Ni2Pt (I4/mmm, #139) was studied in SevenNet-l3i5 (machine-learned potential), where its average volume per atom equals 13 Å^3/atom.